First-principles data

O₆PbSrTiZr [No. 25] was studied in PBEsol, where its computed band gap equals 2.25 eV.